Calculated properties

Calculations on SrMo2Si2C (P4/mmm) with HSE03 yield a mean density of states in a window of roughly ±0.4 eV centred on EF of 0.314 states/eV per atom. With r2SCAN, we obtain for a (100)-oriented V5Pd7 surface (C2/m) (4.1 Å film) (remark: doubtful: the cells may be in different spin or electronic states, so their differences needn't come from the stated change) a surface energy σ of 1.90 J/m^2. With r2SCAN, we obtain for a neutral vacancy on the Ta sublattice (14-fold site) in Ta4Cu3 (P6/mmm) (28-atom cell, Cu-rich) a ΔEf of 2.41 eV. Calculations on LaCo (P21/m) with HSE06 yield a calculated Eg of 0.00 eV. With PBEsol, we obtain for a substitutional Mo impurity at the Al site in Zr3AlC2 MAX phase (P63/mmc) (1 in 6) a substitution energy of 2.15 eV. With HSE06, we obtain for the (110) surface of Mn4CuAl5 (P4/mmm) (7.8 Å film) (remark: doubtful) a WF of 4.59 eV. Calculations on a substitutional Ta impurity at the Mg site in NiAs-type MgTe (P63/mmc) (1 in 36) with PBEsol (remark: doubtful: the moment doesn't fit the electron count, so bands are partly filled on this k-mesh) yield a calculated maximum bandgap in the neighbourhood of the Fermi energy of 0.503 eV and a calculated E_LUMO − E_HOMO of 0.000 eV. When undoped MgTe (phase not stated) is measured, the band gap is 3.49 eV. With r²SCAN+rVV10, we obtain for MgCu2GeTe4 (I-42m) (remark: doubtful) a calculated maximum bandgap in the neighbourhood of the Fermi energy of 0.348 eV.